With PBE, we obtain for VHf2NbO8 (Cmm2) a magnetization M of 0.17 μB per atom.

Calculations on MnFeCo2 (Imm2) (+1.2% biaxial strain in the (001) plane) with PBEsol yield a magnetization M of 2.19 μB per atom.

With WC, we obtain for Pb2CoZnS4 (P4/mmm) a magnetization M of 0.23 μB per atom.

As measured, Fe2O3 (α (hematite), R-3c) has a saturation moment per atom of 0.002 μB (in a saturating field, along perpendicular to [111], weak ferromagnetic moment of canted antiferromagnet). With LDA, we obtain for hematite (Fe2O3) (spins alternating (10-10) planes) a magnetization M of 0.00 μB per atom.